DFT-r2SCAN run on TiSi2 in Cmcm, no. 63, F in an interstitial position (F(i)), lowest-energy site, F coordinated by 1 Si and 2 Ti finished: shortest fluorine-silicon distance = 1.69 angstrom, shortest fluorine-titanium distance = 2.08 angstrom, distance from F to the nearest ideal Si lattice site = 1.15 angstrom